Compound	Symmetry	Functional	Calculated bandgap energy [eV]
SrB2O4	P21/c	HSE06	8.2
rhombohedral VAl3O6	R32, No. 155	r²SCAN+U	1.3
orthorhombic BiPt2Sb	Pmma, No. 51	r²SCAN+rVV10	0.0
orthorhombic Na2CaAl2SiO12P2	Ibca, No. 73	HSE06	7.0
monoclinic LiGdAg3Ir3S8O32	C2, No. 5	HSE06	3.6
monoclinic Hg3H5F5O3	P21, No. 4	HSE06	3.3
Y3Ru	Pnma	r²SCAN	0.0
orthorhombic Be7Co4Ti3Si	Immm, No. 71	r²SCAN	0.0
monoclinic GaZn2PN4	Pm, No. 6	HSE06	3.8
rhombohedral WSnNaCs4O3F9	R3m, No. 160	HSE06	5.2
ScSbO3	R3m	HSE06	4.7
cubic BiGa8As7	F-43m, No. 216	HSE06	0.7
orthorhombic GaSc4S2	Cmcm, No. 63	HSE06	0.0
Zn11SnTe8Se4	P1	r²SCAN+rVV10	1.4
tetragonal CuHfSb2	I-42d, No. 122	HSE06+D3	0.0
Zn2FeInO5	P63/mmc	HSE06	2.9
cubic AlFeAc2O6	Fm-3m, No. 225	HSE06	3.6
trigonal RhPt7O15F	P31, No. 144	B3LYP	1.1
monoclinic TaHf2O5N	P21/c, No. 14	r²SCAN	3.5
rhombohedral ZrBa4Se6	R-3c, No. 167	HSE06	2.3
hexagonal Ba3O4	P63/mmc, No. 194	HSE06	3.3
orthorhombic MoHf22MgO24N16	Pmm2, No. 25	r²SCANh	2.5
orthorhombic BeZnTe2	Pmc21, No. 26	r²SCAN	2.0
ScMg17Ge9	I-4m2	r²SCAN	0.0